{"formula": "rhombohedral Ga₃Ag₄", "sg": "R-3", "xc": "r2SCAN", "mean Bader charge (Ag) [e]": -0.18, "mean Bader charge (Ga) [e]": 0.24}
{"formula": "hexagonal DyCoC₆N₆", "sg": "P6₃/mmc", "xc": "r2SCAN", "mean Bader charge (Dy) [e]": 2.31, "mean Bader charge (Co) [e]": 1.02, "mean Bader charge (C) [e]": 0.95, "mean Bader charge (N) [e]": -1.50}
{"formula": "tetragonal RuNiTi₂", "sg": "P4/mmm", "xc": "r2SCAN", "mean Bader charge (Ti) [e]": 1.38, "mean Bader charge (Ni) [e]": -1.09, "mean Bader charge (Ru) [e]": -1.67}
{"formula": "monoclinic UCr₂Tl₃Te₆", "sg": "C2/m", "xc": "r2SCAN+rVV10", "mean Bader charge (Tl) [e]": 0.45, "mean Bader charge (Cr) [e]": 1.01, "mean Bader charge (U) [e]": 1.71, "mean Bader charge (Te) [e]": -0.85}
{"formula": "tetragonal CuRh₃La₂Si₄", "sg": "P-4m2", "xc": "r2SCAN", "mean Bader charge (La) [e]": 1.57, "mean Bader charge (Rh) [e]": -1.24, "mean Bader charge (Cu) [e]": -0.22, "mean Bader charge (Si) [e]": 0.20}
{"formula": "orthorhombic Ga₄AuTe₇", "sg": "Pmn2₁", "xc": "r2SCAN+rVV10", "mean Bader charge (Au) [e]": -0.24, "mean Bader charge (Ga) [e]": 0.66, "mean Bader charge (Te) [e]": -0.34}
{"formula": "tetragonal AuCu₅Pd₂", "sg": "I4/mmm", "xc": "r2SCAN", "mean Bader charge (Pd) [e]": -0.30, "mean Bader charge (Cu) [e]": 0.20, "mean Bader charge (Au) [e]": -0.42}
{"formula": "monoclinic C₈H₁₀Br₂", "sg": "C2/c", "xc": "r2SCAN+rVV10", "mean Bader charge (C) [e]": -0.01, "mean Bader charge (H) [e]": 0.04, "mean Bader charge (Br) [e]": -0.14}
{"formula": "rhombohedral ordered Ta₀.₅Nb₀.₅VO₃", "sg": "R3", "xc": "r2SCAN+U", "mean Bader charge (Ta) [e]": 2.85, "mean Bader charge (Nb) [e]": 2.09, "mean Bader charge (V) [e]": 1.57, "mean Bader charge (O) [e]": -1.35}
{"formula": "trigonal RuPtSrO₆", "sg": "P312", "xc": "r2SCAN", "mean Bader charge (Sr) [e]": 1.71, "mean Bader charge (Pt) [e]": 1.77, "mean Bader charge (Ru) [e]": 2.17, "mean Bader charge (O) [e]": -0.94}
{"formula": "orthorhombic ScCe₃O₄Br₄", "sg": "Amm2", "xc": "r2SCAN+rVV10", "mean Bader charge (Ce) [e]": 2.06, "mean Bader charge (Sc) [e]": 2.07, "mean Bader charge (O) [e]": -1.33, "mean Bader charge (Br) [e]": -0.74}
{"formula": "Ti6Ir5Zn", "sg": "C2/m", "xc": "r2SCAN", "mean Bader charge (Ti) [e]": 1.50, "mean Bader charge (Ir) [e]": -1.74, "mean Bader charge (Zn) [e]": -0.29}
{"formula": "BiGaAl2S6", "sg": "C2/c", "xc": "r2SCAN+rVV10", "mean Bader charge (Bi) [e]": 1.38, "mean Bader charge (Ga) [e]": 1.30, "mean Bader charge (Al) [e]": 2.34, "mean Bader charge (S) [e]": -1.23}
{"formula": "rhombohedral Cr₂CAs", "sg": "R-3m", "xc": "r2SCAN", "mean Bader charge (Cr) [e]": 1.18, "mean Bader charge (C) [e]": -1.57, "mean Bader charge (As) [e]": -0.79}
{"formula": "Co2CuGe", "sg": "I4/mmm", "xc": "r2SCAN", "mean Bader charge (Co) [e]": -0.02, "mean Bader charge (Cu) [e]": 0.03, "mean Bader charge (Ge) [e]": 0.00}
{"formula": "hexagonal ordered ScGa₁.₅Al₀.₅", "sg": "P6₃/mmc", "xc": "r2SCAN", "mean Bader charge (Sc) [e]": 1.37, "mean Bader charge (Ga) [e]": -1.08, "mean Bader charge (Al) [e]": 0.52}
{"formula": "orthorhombic FeMn₃Ge₂", "sg": "Ibam", "xc": "r2SCAN", "mean Bader charge (Mn) [e]": 0.57, "mean Bader charge (Fe) [e]": 0.09, "mean Bader charge (Ge) [e]": -0.90}
{"formula": "CsLa2CuSe4", "sg": "Cmcm", "xc": "r2SCAN+rVV10", "mean Bader charge (Cs) [e]": 0.78, "mean Bader charge (La) [e]": 1.83, "mean Bader charge (Cu) [e]": 0.35, "mean Bader charge (Se) [e]": -1.20}
{"formula": "rhombohedral TcY₆O₁₂", "sg": "R-3", "xc": "r2SCAN", "mean Bader charge (Y) [e]": 2.23, "mean Bader charge (Tc) [e]": 2.57, "mean Bader charge (O) [e]": -1.33}
{"formula": "orthorhombic Li₂FrCl₃", "sg": "Pbcn", "xc": "r2SCAN+rVV10", "mean Bader charge (Fr) [e]": 0.87, "mean Bader charge (Li) [e]": 0.90, "mean Bader charge (Cl) [e]": -0.89}
{"formula": "rhombohedral RhSiTe₃", "sg": "R-3", "xc": "r2SCAN+rVV10", "mean Bader charge (Rh) [e]": -0.11, "mean Bader charge (Si) [e]": 0.51, "mean Bader charge (Te) [e]": -0.13}
{"formula": "tetragonal Ag₈Cu₄Sr", "sg": "I4/mmm", "xc": "r2SCAN", "mean Bader charge (Sr) [e]": 1.41, "mean Bader charge (Cu) [e]": -0.01, "mean Bader charge (Ag) [e]": -0.17}
{"formula": "C7H16NPSi", "sg": "P21/m", "xc": "r2SCAN+rVV10", "mean Bader charge (N) [e]": -1.63, "mean Bader charge (H) [e]": 0.03, "mean Bader charge (Si) [e]": 2.99, "mean Bader charge (C) [e]": -0.37, "mean Bader charge (P) [e]": 0.83}
{"formula": "monoclinic PtCdNa₂O₄", "sg": "P2/m", "xc": "r2SCAN", "mean Bader charge (Na) [e]": 0.87, "mean Bader charge (Cd) [e]": 1.21, "mean Bader charge (Pt) [e]": 1.50, "mean Bader charge (O) [e]": -1.12}
{"formula": "rhombohedral Ir₃Hf₂Mg₂", "sg": "R-3m", "xc": "r2SCAN", "mean Bader charge (Mg) [e]": 1.54, "mean Bader charge (Hf) [e]": 1.72, "mean Bader charge (Ir) [e]": -2.18}
{"formula": "Sr3Ag3Au2", "sg": "Cmcm", "xc": "r2SCAN", "mean Bader charge (Sr) [e]": 1.38, "mean Bader charge (Ag) [e]": -0.67, "mean Bader charge (Au) [e]": -1.06}
{"formula": "Sr3CaRh", "sg": "C2221", "xc": "r2SCAN+rVV10", "mean Bader charge (Sr) [e]": 0.69, "mean Bader charge (Ca) [e]": 0.93, "mean Bader charge (Rh) [e]": -2.99}
{"formula": "Bi3O3S", "sg": "R-3", "xc": "r2SCAN", "mean Bader charge (Bi) [e]": 1.58, "mean Bader charge (O) [e]": -1.22, "mean Bader charge (S) [e]": -1.07}
{"formula": "orthorhombic Pt₂IrNi", "sg": "Cmmm", "xc": "r2SCAN", "mean Bader charge (Ni) [e]": 0.52, "mean Bader charge (Ir) [e]": -0.01, "mean Bader charge (Pt) [e]": -0.25}
{"formula": "cubic UHO", "sg": "F-43m", "xc": "r2SCAN", "mean Bader charge (U) [e]": 2.07, "mean Bader charge (O) [e]": -1.39, "mean Bader charge (H) [e]": -0.68}
{"formula": "C6H5BrN2O2", "sg": "Pna21", "xc": "r2SCAN+rVV10", "mean Bader charge (C) [e]": 0.13, "mean Bader charge (H) [e]": 0.26, "mean Bader charge (O) [e]": -0.52, "mean Bader charge (N) [e]": -0.49, "mean Bader charge (Br) [e]": -0.06}
{"formula": "Sr5Sn2Sb6", "sg": "Pbam", "xc": "r2SCAN+rVV10", "mean Bader charge (Sr) [e]": 1.41, "mean Bader charge (Sn) [e]": 0.19, "mean Bader charge (Sb) [e]": -1.24}